r2SCAN+U run on MnZrV2O8 (I-4) finished: average volume per atom = 10.7 A^3/atom
r2SCAN+U run on manganese trifluoride (C2/c) finished: maximum magnetic moment on an individual atom = 3.31 μB, energy gain of the FM state over the most stable alternative spin configuration = 8.8 meV per magnetic atom; vs measured: ordered moment = 4 μB (monoclinic, for Mn, neutron diffraction)
r2SCAN+rVV10 run on CrTiF5 (C2/c) finished: mass per unit volume = 3.48 g/cc, energy relative to competing phases = 44 meV atom⁻¹, E_coh per atom = 5.12 eV atom⁻¹
HSE06 hybrid DFT run on barium tritelluride (P-421m) finished: calculated band gap = 1.52 eV
r2SCAN+U run on FeCrTeO6 (P-421m) finished: average volume per atom = 10.6 A^3/atom
HSE06 hybrid DFT run on Rb2KFeF5 (Pmm2) finished: formation energy from the elements = -2.75 eV atom⁻¹
r2SCAN meta-GGA run on LuCuS2 (Cm) finished: mass per unit volume = 6.39 g/cc, energy relative to competing phases = 8 meV atom⁻¹, E_coh per atom = 5.08 eV atom⁻¹
r2SCAN meta-GGA run on MgAlO(PO4) (C2/m) finished: shear modulus G = 65 GPa, tensile modulus = 159 GPa
DD-r2SCANH with spin-orbit coupling run on LaHBr2 (P63/mmc) finished: calculated band gap = 5.91 eV
DFT (PBE) run on AlCrS3 (C2) finished: maximum magnetic moment on an individual atom = 2.55 μB, saturation magnetisation μ_0M_s = 0.00 T, energy gain of the FM state over the most stable alternative spin configuration = -30 meV per magnetic atom
r2SCAN+rVV10 run on AlPuO2(OH)4·2H2O (C2) finished: calculated direct band gap = 1.78 eV
r2SCAN meta-GGA run on Li8CoO6 (P63cm) finished: calculated direct band gap = 1.35 eV
r2SCAN meta-GGA run on YBi2O4I (P4/mmm) finished: calculated band gap = 1.76 eV
rev-vdW-DF2 run on NaBi3O6 (C2/m) finished: average volume per atom = 18.4 A^3/atom
HSE06 hybrid DFT run on LiLuSiO4 (Pbcn) finished: formation energy from the elements = -3.06 eV atom⁻¹
r2SCAN meta-GGA run on Sr15Ni3N2 (P-3m1) finished: average volume per atom = 39.5 A^3/atom